According to r²SCAN+rVV10, Sn(SeO3)2 (tin(IV) selenite) in R3 has an electrons per atom (filled shells, Sn 5s) of 0.6, a band centre from the valence band top (filled shells, Sn 5s) of -7.43 eV, an electrons per atom (filled shells, Sn 5p) of 1.0, a band centre from the valence band top (filled shells, Sn 5p) of -4.99 eV, an electrons per atom (filled shells, Se 4p) of 2.1 and a band centre from the valence band top (filled shells, Se 4p) of -4.84 eV.